First-principles data

At the scalar-relativistic r2SCAN level, an isolated pair of neutral Al and Ta atoms (lowest electronic state found, relative to the separate atoms) (remark: not checked against measurements) shows an interaction energy at a separation of 0.6 Å of 742.5 eV, an interaction energy at a separation of 0.7 Å of 433.8 eV and an interaction energy at a separation of 0.8 Å of 270.8 eV.
At the ωB97M-V with measured sublimation enthalpies and rev-vdW-DF2's formation energy of the solid level, the reaction Mo((CH3)3CN)2(N(CH3)2)2(g) + 4 SiH3Cl(g) → MoSi2(s) + 2 CH3C(CH2)CH3(g) + 2 CH3NCH2(g) + 2 SiCl2(g) + 8 H2(g) + N2(g) (remark: this method missed its lab check) shows a reaction enthalpy at 298 K of 2.71 eV.
According to r2SCAN on r2SCAN+rVV10 geometries, a C atom (in C2H6N; bonded to 3 H and N, and to Ru of the surface) of reacted Sn(NMe2)4 (split into C6H18N3Sn (on Al and Ru) and C2H6N (on Al and Ru)) on bare RuAl (110) substrate (1.00 nm⁻² coverage) (remark: other products may be lower) has a ground-state QTAIM charge of C of 0.34 e, a Bader atomic charge q(C) in the core-hole final state, hole charge counted of -0.77 e and a ΔN_Bader of the adsorbate (core-hole state minus ground state, overestimates charge transfer) of 0.60.
According to r2SCAN+rVV10 on rescaled PBEsol geometries, the Al impurity on the (111) surface of Cu in Fm3̄m ((332) vicinal, no reconstruction, step B (close-packed, triangular microfacet), 11.7 Å terraces, 1 Al/7.6 Å of step, vs. first-layer Al_Cu at mid-terrace) (remark: not checked against measurements; sensitive to the k-mesh) has an E_site (solute replacing Cu at the step edge) of 0.05 eV, an E_site (solute replacing top-layer Cu at the step foot) of 0.15 eV, a site energy as a step-attached adatom (extra Cu atom referenced to the bulk) of 0.54 eV and a site energy as a terrace adatom (extra Cu atom referenced to the bulk) of 1.31 eV.
According to DFT (r2SCAN), planar-constrained hexagonal h-GaN with 8.33% of the cations replaced by Y (on a wurtzite-phase (0001) template at -3% epitaxial strain, single quasirandom Ga₄₄Y₄N₄₈ supercell) (remark: not checked against measurements) has a ΔE vs. wurtzite film of 577.4 meV per formula unit.
At the ωB97M-V/SMD//B3LYP-D4 level, Ge-H bond oxidation by H₂O₂ in water (SiGe cluster model GeH(SiH₃)(OH)-H) (one-step oxidation pathway at c_etchant = 1 M, model with 3 additional explicit H₂O) (remark: this method missed its lab check; B3LYP-D4 and ωB97M-V disagree, so the saddle may be misplaced; probably too high, as this functional overestimates saddles with a long O-O bond; ωB97M-V's barriers for Ge and SiGe are far above those from measured etch rates) shows a Gibbs free energy of activation ΔG‡ at 25 °C for the greatest climb from the reactants or any previously reached minimum of 162.2 kJ mol⁻¹, a log10 of the reaction rate per bond in 1/s from the Eyring equation at 25 °C with 1 M etchant of -15.6 and a log k2 (Eyring, per bond, k2 in M⁻¹ s⁻¹, 25 °C, infinite dilution) of -15.6.
According to ωB97M-V//ωB97X-D3(BJ), the product complex of the gas-phase oxygen transfer CrO2Cl2 + CO → CrOCl2 + CO2 (singlet) (remark: not checked against measurements; spin-contaminated) has a relative enthalpy at 298 K (vs. separated reactants) of -200.4 kJ mol⁻¹.
At the PBE0-D3(BJ)//ωB97X-D3(BJ) level, the gas-phase DEA reaction ScCl₃ + e⁻ → ScCl₂⁻ + Cl (remark: not checked against measurements) shows a thermodynamic threshold energy at 0 K of 3.70 eV.
According to transition-state theory on HSE06-D3(BJ)//r2SCAN+rVV10, the reaction OH* + BuSH → SBu* + H2O (BuSH = butanethiol) on hydroxylated wurtzite ZnO(0001), with 5.6 bridging OH per nm² (1.08 nm² cell, gas at 10 Pa) (remark: not checked against measurements; an upper limit; the polar slab has an unscreened field; with estimated vibrations) has an Arrhenius-form activation energy for release of the gaseous product from the surface at 250 °C of 1.08 eV and a lg(k_des/s⁻¹) for gaseous product desorption, T = 250 °C of 5.4.
According to r2SCAN+rVV10, Y on In's site in zinc-blende InP in F-43m has a dNN(Y–P) at q = 0 of 2.67 Å and a magnitude of the Y displacement from its lattice site for defect charge 0 of 0.15 Å.
According to hybrid DFT (HSE06), Ni at an interstitial site (Niᵢ) in tetragonal BaTiO₃ in P4mm (remark: the perfect host is probably unstable at 0 K; a lower state may be missing; this method missed its lab check on levels) has a zero-phonon line (ZPL) for hole capture at q = +1 of 2.73 eV, an E_rel (h⁺ capture at q = +1) of 1.44 eV, a ⟨ħω⟩ (h⁺ capture, initial q = +1) of 63 meV, a Huang–Rhys factor S (lower bound, hole capture, q = +1) of 22.7, a classical activation energy for non-radiative capture of a hole by the defect with charge +1 of 0.29 eV and a photoluminescence peak energy for radiative recombination of a valence-band hole with the defect in charge state +1 of 1.29 eV.
At the HSE06-D3(BJ)//r2SCAN+rVV10 level, the reaction Si-H* + SiMe3(NMe2) → Si-SiMe3* + HNMe2 (SiMe3(NMe2) = (dimethylamino)trimethylsilane) on (0001)-oriented β-Si₃N₄ surface exposing 6.0 Si-H sites/nm² and 6.0 NH sites/nm² (A = 1.50 nm² per cell) (remark: not checked against measurements) shows a final-state energy with products adsorbed, relative to reactants at infinite separation of -0.18 eV, a reaction energy between isolated reactants and isolated products of 0.31 eV and a reaction energy for desorption of the gaseous product of 0.49 eV.